First-principles data

GGA-PBEsol gives LiNbO3-type LiTaO$_{3}$ (+4.5% (0001) biaxial strain) (remark: without LO-TO splitting) a highest-frequency Γ mode without LO–TO splitting of 894 cm-1. GGA-PBEsol gives Sc$_{2}$CH$_{2}$ (space group P$\bar{3}$m1) (+0.5% (0001) biaxial strain) (remark: without LO-TO splitting) a highest-frequency Γ mode without LO–TO splitting of 1143 cm-1. GGA-PBEsol predicts that ordered TaSi$_{0.5}$Ge$_{0.5}$ (space group Amm2) (remark: without LO-TO splitting) has a highest-frequency Γ mode without LO–TO splitting of 380 cm-1. GGA-PBEsol predicts that Ta2Pd (space group I4/mcm) (remark: without LO-TO splitting) has a highest-frequency Γ mode without LO–TO splitting of 338 cm-1. GGA-PBEsol predicts that Ba$_{2}$V$_{3}$O$_{9}$ (space group P2$_{1}$) (ε_[001] = +2.25%, uniaxial) (remark: without LO-TO splitting) has a highest-frequency Γ mode without LO–TO splitting of 906 cm-1. rVV10 predicts that PbGeS$_{2}$ (space group Amm2) (remark: without LO-TO splitting) has a highest-frequency Γ mode without LO–TO splitting of 303 cm-1. HISS gives SrNiSi (space group P4/nmm) (+1% biaxial strain in the (001) plane) (remark: without LO-TO splitting) a highest-frequency Γ mode without LO–TO splitting of 352 cm-1. MACE-MPA-0 (machine-learned potential) predicts that NiAuSn (space group I4/mmm) (remark: without LO-TO splitting) has a highest-frequency Γ mode without LO–TO splitting of 162 cm-1.